Within r2SCAN+rVV10, the Na2MgBr2Cl2(021) surface in Pbam is found to have a surface formation energy of 0.34 J m-2.

Within r²SCAN, the CaMg12Cd3Te16(110) surface in I-43m is found to have a surface formation energy of 0.35 J m-2.

Within r²SCAN, the ZrCoCu(112) surface in Imma is found to have a surface formation energy of 2.12 J m-2.

Within r²SCAN, the RbCu4S3(103) surface in P4/mmm (remark: perhaps lowered by a distortion) is found to have a surface formation energy of 0.32 J m-2.

Within r²SCAN, the (210) surface of BaY2ZnO5 in Pnma is found to have a surface formation energy of 1.19 J m-2.

the Nb3Ru4Zn(112) surface in P4/mmm was studied in r²SCAN, where its surface formation energy equals 2.33 J m-2.

the YTa3N6(001) surface in Pmc2_1 was studied in r²SCAN, where its surface formation energy equals 1.27 J m-2.

The (111) surface of InBr in Cmcm was studied in r2SCAN+rVV10, where its surface formation energy equals 0.21 J m-2.

Within r²SCAN, the SnTaNbO6(100) surface in Cc is found to have a surface formation energy of 0.51 J m-2.

Within r²SCAN, the PbZrO3(010) surface in Amm2 is found to have a surface formation energy of 1.16 J m-2.

Within r2SCAN+rVV10, the Ni3B(010) surface in Pnma (spin-paired calculation) is found to have a surface formation energy of 3.02 J m-2.

Within r2SCAN+rVV10, the (10-10) surface of K6MnTe4 in P63mc is found to have a surface formation energy of 0.29 J m-2.

Within r²SCAN, the K3SbSeS3(010) surface in Cmc2_1 is found to have a surface formation energy of 0.23 J m-2.

Within r²SCAN, the Zn2SeS(100) surface in P-4m2 is found to have a surface formation energy of 0.47 J m-2.

Within r²SCAN, the (230) surface of AgCuCdSiS4 in Pc (remark: perhaps lowered by a distortion) is found to have a surface formation energy of 0.38 J m-2.

Within rev-vdW-DF2, the 1T-TaS2(0001) surface is found to have a surface formation energy of 0.21 J m-2.